Computed values

Calculations on the second intermediate in the aqueous cleavage of the Si-N bond of Si(NH2)F2-N(SiH3)2 (a cluster model of silicon nitride) by acid hydrolysis with H3O⁺ (3 further explicit waters, etchant at 1 mol/L, associative path; at this point: adduct) with B3LYP-D4/C-PCM yield a Si–N_LG distance (LG: leaving group) of 1.728 Å, a new Si–O bond length of 1.683 Å and an angle θ between the newly formed bond and the bond to the leaving group (LG) of 126 deg.

With B3LYP-D4/C-PCM, we obtain for the second transition state in the aqueous cleavage of the Si-N bond of Si(NHSiH3)3-NH2 (a cluster model of silicon nitride) by OH⁻ (3 further explicit waters, etchant at 1 mol/L, associative path; at this point: H transfer) a Si–N_LG distance (LG: leaving group) of 1.910 Å and a magnitude of the imaginary vibrational frequency of 884 1/cm.